[r2SCAN ΔSCF on r2SCAN+rVV10 geometries] pristine α-Al2O3(0001), surface Al atom (bonded to 3 O and H; 0.2 Å above the adsorbate-free surface's top heavy atom) beside reacted SiHMe3 (split into C2H7Si (on Al and O) and CH3 (on Al)), 0.73 nm⁻² coverage (remark: its lab check passed, but had no case like this; its calibration, in a metal, may not carry over; other products may be lower): core-level Al 2p3/2 binding energy (from the vacuum level of the adsorbate-free surface, calibrated to one measured line) = 78.74 eV